Calculated properties

hydroxylated (0001) surface of α-Al2O3 with a bridging OH density of 15.3 nm⁻², reaction O-Al(OiPr)2* + H2O → O-Al(OH)(OiPr)* + iPrOH (co-reactant's ligand exchange; following O-H* + Al(OiPr)3 → O-Al(OiPr)2* + iPrOH; the grafted Al is bonded to one O and two OH of the surface), 1.37 nm² cell
functional: transition-state theory on ωB97M-V//r2SCAN+rVV10
remark: r2SCAN+rVV10 missed its lab check on barriers; the products lie above the transition state
log10 of the rate constant of crossing the barrier in s⁻¹ (from the adsorbed state, 300 °C): 9.5
log10 of the rate constant of crossing the barrier in s⁻¹ (from the adsorbed state, 400 °C): 10.0

amorphous In-Ga mixed oxide with a molar In-to-Ga ratio of 1:1, O atom (neighbours Ga at 1.91 Å (which has 4 O), In at 2.05 Å (4 O), In at 2.19 Å (5 O); 3.4 Å from the defect) at an O vacancy with one H 3.4 Å away (charge 0; as H on metal; the missing O was bonded to 3 In and 1 Ga; the metals nearest to the vacant site are In at 1.6 Å, Ga at 2.2 Å, In at 2.3 Å, In at 3.3 Å and Ga at 3.6 Å)
functional: LAK on r2SCAN geometries
remark: not checked against measurements; a learned potential made the glass; this form is never the stable one in HSE06
isotropic ¹⁷O hyperfine coupling: -40.0 MHz
principal ¹⁷O hyperfine value (smallest in size): -28.4 MHz
principal ¹⁷O hyperfine value (middle in size): -28.6 MHz
principal ¹⁷O hyperfine value (largest in size): -63.1 MHz